Task: estimate the r2SCAN result for VMoPt4 (space group #123).
Answer: Vzz(V) -0.93 ×10²¹ V/m², unsigned quadrupole coupling constant (QCC) of V 1.17 MHz and highest ν_NQR(V) 0.251 MHz